Crystal, Space group, Case, Method, Result
Mn1 O3 Tc1, "R3c, No. 161", -, "r2SCAN+U+rVV10 fit to orders, mean field", mean-field T_N from exchange constants fitted to magnetic orderings 685 K
B1 Cl4 I2 W1, "Pmma, No. 51", transition: Néel, "r2SCAN+U+rVV10 fit to orders, mean field", mean-field T_N from exchange constants fitted to magnetic orderings 828 K
C1 Cr2 F2, "P63mc, No. 186", transition: Néel, "r2SCAN+rVV10 fit to orders, mean field", mean-field T_N from exchange constants fitted to magnetic orderings 2151 K
LiAlV4O6, C2/m, transition: Néel, "r2SCAN+U fit to orders, mean field", mean-field T_N from exchange constants fitted to magnetic orderings 893 K
ZnNiO2, P4/mmm, -, "r2SCAN+U+rVV10 fit to orders, mean field", mean-field T_N from exchange constants fitted to magnetic orderings 435 K
Cu1 Fe2 S4 Tl1, "Fmm2, No. 42", transition: Néel, r2SCAN+rVV10 fit to orders, mean-field T_N from exchange constants fitted to magnetic orderings 1679 K; Weiss temperature θ from a fit to spin-configuration energies -2072 K; spin-wave bandwidth from exchange constants fitted to magnetic orderings 198 meV; magnon velocity from energy mapping 68.3 km/s
As1 Li1 Mn1, "P4/nmm, No. 129", transition: Néel, "r2SCAN+rVV10 fit to orders, mean field", mean-field T_N from exchange constants fitted to magnetic orderings 1361 K
F6 Ra1 V2, "P63/mmc, No. 194", transition: Néel, "r2SCAN+U fit to orders, mean field", mean-field T_N from exchange constants fitted to magnetic orderings 805 K
Co1 F6 Li1 Mn1, "P42nm, No. 102", transition: Néel, "r2SCAN+U fit to orders, mean field", mean-field T_N from exchange constants fitted to magnetic orderings 90 K
Co1 O2 Rb1, "I-42d, No. 122", transition: Néel, "r2SCAN+U fit to orders, mean field", mean-field T_N from exchange constants fitted to magnetic orderings 1159 K
Be2 I6 Mn1, "Ibam, No. 72", transition: Néel, "r2SCAN+U+rVV10 fit to orders, mean field", mean-field T_N from exchange constants fitted to magnetic orderings 438 K
F6 Hg1 K2 Pd1, "Fm-3m, No. 225", transition: Néel, r2SCAN fit to orders, mean-field T_N from exchange constants fitted to magnetic orderings 148 K; Weiss temperature θ from a fit to spin-configuration energies -380 K; spin-wave bandwidth from exchange constants fitted to magnetic orderings 71 meV; magnon velocity from energy mapping 47.4 km/s
F1 Fe1 O1, "Pmn21, No. 31", transition: Néel, r2SCAN+U fit to orders, mean-field T_N from exchange constants fitted to magnetic orderings 693 K; Weiss temperature θ from a fit to spin-configuration energies -1204 K
cubic perovskite KMnF3, -, transition: Néel, "r2SCAN+U fit to orders, mean field", mean-field T_N from exchange constants fitted to magnetic orderings 123 K
SrRu2O6, P-31m, transition: Néel, "r2SCAN fit to orders, mean field", mean-field T_N from exchange constants fitted to magnetic orderings 937 K
BaCuFeS3, C2221, transition: Néel, "r2SCAN fit to orders, mean field", mean-field T_N from exchange constants fitted to magnetic orderings 1032 K